| crystal | case | functional | remark | solute-to-nearest-Al distance for the W solute [Å] | solute-to-nearest-Sc distance for the W solute [Å] | Q_Bader(W solute) [e] | site volume of the W solute from Voronoi tessellation [Å³] |
|---|---|---|---|---|---|---|---|
| W substituting for Al at the Al3Sc(111)/N-terminated WC-type TaN(0001) coincidence interface | minimum-energy site, areal solute density 1/0.87 nm⁻², commensurate 1:4 surface cells, θ = 0°, ε(TaN) = -1.6%, -1.6% | r2SCAN meta-GGA | an idealized interface, with no sites tried inside the TaN; a lower, rearranged form isn't counted | 2.77 | 2.82 | -2.15 | 16.1 |